First-principles data

AMSET without the carriers' screening of phonons (r²SCAN's bands fitted to HSE06's, with spin-orbit coupling) run on orthorhombic Ag2GeS3 (Cmc21) finished: mobility of holes at 600 K by AMSET = 7 cm²/(V s), peak power factor with holes at 600 K by AMSET = 5.9 μW/(cm K²), Seebeck coefficient with 10¹⁹ holes per cm³ at 600 K by AMSET = 438 μV/K, peak figure of merit with holes at 600 K for an assumed lattice = 0.29, mobility of holes at 600 K by AMSET along the second-best axis = 6 cm²/(V s), rate at which polar phonons scatter holes in the pure crystal at 600 K = 185.6 per ps
AMSET without the carriers' screening of phonons (r²SCAN's bands fitted to HSE06's, with spin-orbit coupling) run on tetragonal AgZn2GaO4 (I-42m) finished: mobility of holes at 600 K by AMSET = 1 cm²/(V s), peak power factor with holes at 600 K by AMSET = 3.2 μW/(cm K²), Seebeck coefficient with 10¹⁹ holes per cm³ at 600 K by AMSET = 600 μV/K, peak figure of merit with holes at 600 K for an assumed lattice = 0.18, mobility of holes at 600 K by AMSET along the second-best axis = 1 cm²/(V s), rate at which polar phonons scatter holes in the pure crystal at 600 K = 560.3 per ps